Crystal; Method; Remark; Result
isolated Cu adatom on Al(111) with 25% Mg in the top layer; RPBE; "not checked against measurements; the added element's arrangement is assumed"; "hopping barrier along the easiest diffusion direction 0.534 eV; barrier for replacement of a surface-layer atom by the adatom (exchange process) 0.301 eV"
single Fe adatom on one-layer WS2; r²SCAN+rVV10; this method missed its lab check on barriers; hopping barrier along the easiest diffusion direction 0.844 eV